With r²SCAN, we obtain for V_{La}⁰ (site 1 of 2) in La6CO5 in #12 (36-atom cell) a density of states within about 0.4 eV of the Fermi level of 0.334 states/eV per atom.
With optB88-vdW, we obtain for FeAg3C6N6 in #162 a density of states within about 0.4 eV of the Fermi level of 0.391 states/eV per atom, a spin polarisation near the Fermi level of -52.47 % and a largest spin moment on one atom of 0.747 μB.
With r²SCAN, we obtain for Pt3Ag3Te8 in R-3m a density of states within about 0.4 eV of the Fermi level of 0.499 states/eV per atom.
Calculations on Sc4TiAs5 in I4/m with r2SCAN+rVV10 yield a density of states within about 0.4 eV of the Fermi level of 0.334 states/eV per atom.
With optB88-vdW, we obtain for Ca3PdZn8 in C2/m a density of states within about 0.4 eV of the Fermi level of 0.418 states/eV per atom.
With rVV10, we obtain for TaW2SnS8 in Imm2 a density of states within about 0.4 eV of the Fermi level of 0.230 states/eV per atom.
With r²SCAN, we obtain for V_{Mo}⁰ in Ti3MoCo2Cu2 in #99 (32-atom cell) a density of states within about 0.4 eV of the Fermi level of 0.677 states/eV per atom, a spin polarisation near the Fermi level of -16.67 %, a net spin moment of the cell of 8.046 μB and a largest spin moment on one atom of 1.473 μB.
Calculations on Pd_{Pt}⁰ (site 4 of 5) in Pt12Pd3Ga in #123 (32-atom cell) with MS1 yield a density of states within about 0.4 eV of the Fermi level of 1.225 states/eV per atom.
With GGA-PBEsol, we obtain for V_{Cu}⁰ in Cu2Cr3SbS8 in #166 (28-atom cell) a density of states within about 0.4 eV of the Fermi level of 0.439 states/eV per atom, a spin polarisation near the Fermi level of 56.24 %, a net spin moment of the cell of 14.99 μB and a largest spin moment on one atom of 2.488 μB.
Calculations on V_{Ge}⁰ in CaZnGe in #194 (24-atom cell) with r²SCAN yield a density of states within about 0.4 eV of the Fermi level of 0.324 states/eV per atom.
Calculations on Ge5SnSiC in #8 with HSE yield a density of states within about 0.4 eV of the Fermi level of 0.072 states/eV per atom.
With HISS, we obtain for Ni_{Pd} (next to 12 Cu) in Pd3Cu7 in #2 (1 in 9) a density of states within about 0.4 eV of the Fermi level of 0.207 states/eV per atom.